Computed values

Calculations on ScAlCO [R-3m, No. 166] with hybrid DFT (HSE06) yield a calculated smallest direct gap of 2.43 eV. With DFT (r2SCAN), we obtain for NbCu2Ga5 [I4/mmm, No. 139] a density ρ of 8.08 g/cm³, an energy above the lowest-energy combination of other phases of 122 meV per atom, an E_coh of 3.66 eV per atom and an electronic density of states at the Fermi level N(EF) of 0.34 per eV per atom. With r²SCAN+rVV10, we obtain for In3TaF6 [P-31m, No. 162] a density ρ of 5.51 g/cm³, an energy above the lowest-energy combination of other phases of 115 meV per atom, an E_coh of 4.56 eV per atom and an electronic density of states at the Fermi level N(EF) of 0.16 per eV per atom. Calculations on Ba2CdH6 [Fm-3m, No. 225] (gap: own, wavelength: 589, thickness: 500) with r²SCAN with independent particles and LDA's gap, at 589 nm yield a refractive index n (λ = 589 nm) of 2.75 and a birefringence at a wavelength of 589 nm of 0.000.